## ZnHfN2 (space group I-42d), neutral Zn-on-Hf antisite, 32-atom cell, from the pure elements
HSE06 hybrid DFT results
remark: doubtful: it includes the strain energy of another functional's geometry
defect formation energy: 7.85 eV

## CeCo2P2 (space group I4/mmm), neutral Ce vacancy, 25-atom cell, from the pure elements
DFT (PBEsol) results
defect formation energy: 4.26 eV

## trigonal Al<sub>3</sub>As<sub>4</sub>In<sub>3</sub>P<sub>2</sub> (space group P3m1), neutral arsenic-on-indium antisite defect (As<sub>In</sub>) (site 2 of 3), 48-site supercell, all Δμ = 0 relative to the elemental phases
DFT-LDA results
remark: doubtful: it includes the strain energy of another functional's geometry
defect formation energy: 1.63 eV

## rhombohedral B<sub>6</sub>Ba<sub>2</sub>O<sub>12</sub>Pb (space group R-3), neutral native lead interstitial (Pb<sub>i</sub>), 42-site supercell, all Δμ = 0 relative to the elemental phases
HSE06 hybrid DFT results
defect formation energy: 2.71 eV

## HfTi3Ga2 (space group Pmc21), neutral Ti interstitial, 24-atom cell, from the pure elements
PET-OMAD-S (machine-learned potential) results
defect formation energy: 2.26 eV

## orthorhombic BaCaSe<sub>3</sub>Zn (space group Cmcm), neutral missing calcium atom (v<sub>Ca</sub>), 36-site supercell, all Δμ = 0 relative to the elemental phases
r2SCAN+D3(BJ) results
defect formation energy: 7.16 eV

## monoclinic Al<sub>7</sub>AsGaP<sub>7</sub> (space group Cm), neutral missing phosphorus atom (v<sub>P</sub>) (site 7 of 7), 32-site supercell, all Δμ = 0 relative to the elemental phases
vdW-DF3-opt1 results
remark: doubtful: it includes the strain energy of another functional's geometry
defect formation energy: 3.56 eV

## orthorhombic AsGa<sub>2</sub>In<sub>2</sub>P<sub>3</sub> (space group Amm2), neutral missing phosphorus atom (v<sub>P</sub>) (site 2 of 2), 32-site supercell, all Δμ = 0 relative to the elemental phases
DFT-LDA results
remark: doubtful: it includes the strain energy of another functional's geometry
defect formation energy: 2.58 eV

## orthorhombic Ca<sub>2</sub>PdPt<sub>3</sub>Si<sub>4</sub> (space group C222), neutral missing platinum atom (v<sub>Pt</sub>) (5-fold site), 30-site supercell, all Δμ = 0 relative to the elemental phases
SG4 results
remark: doubtful: it includes the strain energy of another functional's geometry
defect formation energy: 3.27 eV

## triclinic Ag<sub>11</sub>CaZn (space group P-1), neutral zinc-on-silver antisite defect (Zn<sub>Ag</sub>) (next to 12 Ag, 1 Ca and 1 Zn), 26-site supercell, all Δμ = 0 relative to the elemental phases
r2SCAN meta-GGA results
defect formation energy: 0.10 eV

## Se<sub>8</sub>V<sub>3</sub>W, neutral missing selenium atom (Va<sub>Se</sub>) (site 4 of 4) in a sheet, 36-site supercell, all Δμ = 0 relative to the elemental phases
r2SCAN meta-GGA results
remark: doubtful: it includes the strain energy of another functional's geometry
defect formation energy: 1.99 eV

## triclinic Pb<sub>8</sub>S<sub>5</sub>Se<sub>5</sub>Sn<sub>2</sub> (space group P-1), neutral tin-on-lead antisite defect (Sn<sub>Pb</sub>) (site 4 of 4), 40-site supercell, all Δμ = 0 relative to the elemental phases
PET-MAD-S 1.6 (machine-learned potential) results
remark: doubtful: the cells may differ in a second way, such as a distortion that only some of them made, so their differences needn't come from the stated change
defect formation energy: 0.54 eV

## orthorhombic CdGeO<sub>4</sub>Zn (space group Cmcm), neutral zinc-on-cadmium antisite defect (Zn<sub>Cd</sub>), 28-site supercell, all Δμ = 0 relative to the elemental phases
r2SCAN meta-GGA results
defect formation energy: -0.06 eV

## K3ReC4N4O2 (space group P-1), neutral C vacancy (site 2 of 2), 28-atom cell, from the pure elements
DFT (PBEsol) results
defect formation energy: 1.37 eV

## monoclinic C<sub>2</sub>N<sub>2</sub>PbS<sub>2</sub> (space group C2/c), neutral nitrogen-on-carbon antisite defect (N<sub>C</sub>), 28-site supercell, all Δμ = 0 relative to the elemental phases
r2SCAN meta-GGA results
defect formation energy: 1.52 eV

## monoclinic Sb<sub>5</sub>Ti<sub>10</sub>V (space group C2), neutral missing titanium atom (Va<sub>Ti</sub>) (15-fold site), 32-site supercell, all Δμ = 0 relative to the elemental phases
r2SCAN+SOC results
remark: doubtful: it includes the strain energy of another functional's geometry
defect formation energy: 1.93 eV